Calculated properties

When the reaction Rh(cod)* + O* → Rh* + cyclo[CH(O)CH2CH2CHCHCH2CH2CH]* on Rh(111) (cod: 1,5-cyclooctadiene) is calculated with harmonic transition-state theory on optB88-vdW//rev-vdW-DF2 (remark: the same calculation in rev-vdW-DF2 missed its lab check on barriers; a much lower path may exist; only an estimate, as no saddle converged), the log10 of the forward rate constant in s⁻¹ at 200 °C, per site at unit coverages is -14.4, the log10 of the forward rate constant in s⁻¹ at 300 °C, per site at unit coverages is -9.9, the log10 of the forward rate constant in s⁻¹ at 400 °C, per site at unit coverages is -6.7 and the log10 kb (s⁻¹ per site, unit coverages) at 300 °C is 4.7.
We ran harmonic transition-state theory on r²SCAN+rVV10//rev-vdW-DF2 on the reaction cyclo[C(C(CH)(CH2))CH(O)CHC(C)CHCH]* → cyclo[C(C(C)(CH2))CH(O)CHC(C)CHCH]* + H* on Ru(0001) (remark: the same calculation in rev-vdW-DF2 missed its lab check on barriers) and found that its log₁₀ of the forward rate constant kf (s⁻¹) at 200 °C is 9.5, its log₁₀ of the forward rate constant kf (s⁻¹) at 300 °C is 10.1, its log₁₀ of the forward rate constant kf (s⁻¹) at 400 °C is 10.5 and its log10 kb (s⁻¹ per site, unit coverages) at 300 °C is 6.6.
When the surface reaction CCCH(O)O_ads → CCCHO_ads + O_ads on single-crystal Mo(321) is calculated with harmonic transition-state theory on optB88-vdW//rev-vdW-DF2 (remark: the same calculation in rev-vdW-DF2 missed its lab check on barriers), the log₁₀ of the forward rate constant kf (s⁻¹) at 200 °C is 12.6, the log₁₀ of the forward rate constant kf (s⁻¹) at 300 °C is 12.8, the log₁₀ of the forward rate constant kf (s⁻¹) at 400 °C is 12.8 and the log10 kb (s⁻¹ per site, unit coverages) at 300 °C is -0.7.
We ran harmonic transition-state theory on RPBE//rev-vdW-DF2 on the reaction MoH(Cp)* → Mo(Cp)* + H* on Si-terminated tetragonal MoSi2(112) and found that its log₁₀ of the forward rate constant kf (s⁻¹) at 200 °C is 12.6, its log₁₀ of the forward rate constant kf (s⁻¹) at 300 °C is 12.8, its log₁₀ of the forward rate constant kf (s⁻¹) at 400 °C is 12.8 and its log10 kb (s⁻¹ per site, unit coverages) at 300 °C is 4.8.
When the reaction Ti(CH3)(Cp)* → Ti(Cp)* + CH3* on Si-terminated C54-TiSi2(111) is calculated with harmonic transition-state theory on r²SCAN+rVV10//rev-vdW-DF2 (remark: the same calculation in rev-vdW-DF2 missed its lab check on barriers), the log₁₀ of the forward rate constant kf (s⁻¹) at 200 °C is 11.3, the log₁₀ of the forward rate constant kf (s⁻¹) at 300 °C is 11.6, the log₁₀ of the forward rate constant kf (s⁻¹) at 400 °C is 11.8 and the log10 kb (s⁻¹ per site, unit coverages) at 300 °C is 0.7.
When the reaction CCHO* + O* → CCO* + OH* on Ir(211) is calculated with harmonic transition-state theory on rev-vdW-DF2 (remark: this method missed its lab check on barriers), the log10 of the forward rate constant in s⁻¹ at 200 °C, per site at unit coverages is -2.3, the log10 of the forward rate constant in s⁻¹ at 300 °C, per site at unit coverages is 0.5, the log10 of the forward rate constant in s⁻¹ at 400 °C, per site at unit coverages is 2.5 and the log10 kb (s⁻¹ per site, unit coverages) at 300 °C is 0.4.
When AlHI2* → AlI2* + H* on Al/Ni-terminated NiAl(110) is calculated with harmonic transition-state theory on optB88-vdW//rev-vdW-DF2 (remark: the same calculation in rev-vdW-DF2 missed its lab check on barriers), the log₁₀ of the forward rate constant kf (s⁻¹) at 200 °C is 12.7, the log₁₀ of the forward rate constant kf (s⁻¹) at 300 °C is 12.8, the log₁₀ of the forward rate constant kf (s⁻¹) at 400 °C is 12.9, the log10 kb (s⁻¹ per site, unit coverages) at 300 °C is 11.6 and the log10 of the reactive uptake coefficient per gas-surface collision at T = 300 °C is 0.0.
We ran harmonic transition-state theory on optB88-vdW//rev-vdW-DF2 on the decomposition of adsorbed SiH3I to adsorbed SiH2I and adsorbed H on silicon-terminated TiSi(210) (indexed with b < c < a) (remark: the same calculation in rev-vdW-DF2 missed its lab check on barriers; it probably has a faster way to split) and found that its log₁₀ of the forward rate constant kf (s⁻¹) at 200 °C is 11.7, its log₁₀ of the forward rate constant kf (s⁻¹) at 300 °C is 12.0, its log₁₀ of the forward rate constant kf (s⁻¹) at 400 °C is 12.2, its log10 kb (s⁻¹ per site, unit coverages) at 300 °C is 11.7 and its log10 of the reactive uptake coefficient per gas-surface collision at T = 300 °C is 0.0.